First-principles data

Q: What does r2SCAN meta-GGA give for tetragonal CuAlSe$_2$ (copper aluminum selenide) (P4$_2$/m)?
A: The calculated energy band gap is 2.74 eV.
Experiment gives CuAlSe2 (I-42d) a band gap of 2.67 eV (direct).